Computed values

- C diffusion toward the bulk at the Ir(100) surface, 1.7 × 10¹⁴ C atoms/cm², migration from the most favorable site no deeper than 2.15 Å to the most favorable one 2.15–4.3 Å deep: BEEF-vdW + harmonic transition-state theory on rescaled rev-vdW-DF2 geometries and vibrations (remark: the real surface reconstructs, unlike this one) rate constant at 200 °C expressed as log₁₀(k/s⁻¹) -5.9, rate constant at 300 °C expressed as log₁₀(k/s⁻¹) -2.6, rate constant at 400 °C expressed as log₁₀(k/s⁻¹) -0.3
- Yb-substituted m-phase ZrO2 (P21/c) with an Yb cation fraction of 12.5% and a compensating O-vacancy fraction of 3.12%, relaxed lattice parameters and positions (zero stress), one Zr28Yb4O62 SQS, no configurational averaging: HSE06 on r²SCAN+rVV10 geometries (remark: not checked against measurements; 4f levels left out) calculated bandgap (counting any defect levels) 4.9 eV